{"formula": "In4AlP4Sb", "sg": "Imm2, #44", "case": "neutral Al self-interstitial (Al_i), 30-atom cell, from the pure elements", "xc": "HSE", "remark": "doubtful: it includes the strain energy of another functional's geometry", "formation enthalpy [eV]": 3.02}
{"formula": "Zr3Ti3NiSb2", "sg": "P31m, #157", "case": "neutral Ti-site vacancy (VTi), 27-atom cell", "xc": "r2SCAN+rVV10", "electronic density of states near the Fermi level (within about 0.4 eV) [states/eV per atom]": 0.885}
{"formula": "(11-20) Pt2PdSi4 surface", "sg": "R-3m, #166", "case": "9.6 Å film", "xc": "HISS", "electronic density of states near the Fermi level (within about 0.2 eV) [states/eV per atom]": 0.221}
{"formula": "Pb2RuBiO6", "case": "thin film exposing the (001) face, about 8 Å thick (on the ordered crystal's own axes), with Sn for the outermost Pb", "xc": "r²SCAN", "electron affinity [eV]": 4.97}